HISS+SOC gives the (100) facet of HfAuAg (P4/nmm) (slab thickness = 8.6 Å) a work function of 3.7 eV. DFT (r2SCAN) gives the (001) facet of Sr3Ca4 (I4/mmm) (slab thickness = 15.1 Å) a work function of 2.5 eV. HSE06+D3(BJ) gives a nanosheet of MgSc2Br6 (C2/m) (1-layer slab) a work function of 3.5 eV. r²SCAN+SOC gives the (100) facet of MgHf2In3 (Cmmm) (slab thickness = 6.2 Å) a work function of 4.1 eV. r²SCAN+D3(BJ)-ATM+SOC predicts that the (100) surface of BaIr2As2 (I4/mmm) (8.1 Å film) has a work function of 3.6 eV. DFT (PBEsol) predicts that the (100) surface of Pd2Au8Al (C2/m) (20.7 Å film) has a work function of 4.9 eV. DFT (r2SCAN) gives the (100) facet of Fe7Ir (I4/mmm) (slab thickness = 4.0 Å) a work function of 4.7 eV. GAM predicts that the (10-10) facet of MgYPd (P-62m) (slab thickness = 6.4 Å) has a work function of 3.1 eV. r²SCAN+SOC predicts that the (100) facet of Mg8Bi (I4/mmm) (slab thickness = 14.6 Å) has a work function of 3.5 eV. optB88-vdW gives the (11-20) surface of Co2AuCuSn4 (P-3m1) (10.1 Å film) a work function of 4.7 eV. r²SCAN+D3(BJ) gives the (11-20) facet of ZrTa2NbN4 (P-6m2) (slab thickness = 6.0 Å) a work function of 3.9 eV. hybrid DFT (HSE06) gives the (11-20) facet of Hf2NiCu3Ga2 (P3m1) (slab thickness = 4.1 Å) a work function of 4.2 eV. hybrid DFT (HSE06) predicts that the (010) facet of ScCoTiSi2 (C2/m) (slab thickness = 7.7 Å) has a work function of 4.3 eV. HSE06+D3(BJ) gives a nanosheet of Hf3TaSe8 (P2/m) (1-layer slab) a work function of 5.0 eV. r²SCAN+SOC gives the (110) surface of MgAgSn (F-43m) (9.1 Å film) a work function of 4.4 eV. DFT (LDA) gives the (101) facet of Ti3GaN (P4/mbm) (slab thickness = 13.5 Å) a work function of 3.4 eV.